Crystal	Symmetry	Case	Theory	Result
CsBaCaH3S	I4mm	(110) surface	r2SCAN	VBM depth below vacuum 4.6 eV
TiGe₇Si₈S₃₂	P4̄	-	r²SCANh	atomic volume 23 Å³/atom